Computed values

InAlP$_2$ (P$\bar{4}$m2), antimony-on-indium substitution by DD-RSH-CAM -> d$_{min}$(Sb–P), q = -1 2.57 Å, Δr(Sb) from the lattice site, q = -1 0.72 Å, d$_{min}$(Sb–P), q = -2 2.57 Å, Δr(Sb) from the lattice site, q = -2 0.83 Å